Computed values

## (110) L10 NiCu surface, 6.9 Å film
LDA results
average nearest-neighbour interatomic distance: 2.395 angstrom
z_max − z_min of the slab's atomic positions: 5.163 angstrom
min. internuclear distance: 2.372 angstrom